Calculated properties

| compound | symmetry | lab value | theory | remark | result |
|---|---|---|---|---|---|
| FeBrCl | P63mc | - | r2SCAN+rVV10 | the magnetic order is undecided | maximum local magnetic moment 3.51 μB; saturation magnetisation μ_0M_s 0.00 T |
| Co2SiO4 | Pnma | ordered moment = 3.3 μB (olivine, for Co, neutron diffraction) | r2SCAN | - | maximum local magnetic moment 2.57 μB; saturation magnetisation μ_0M_s 0.24 T; energy change from FM to the most stable non-FM ordering -10 meV per magnetic atom |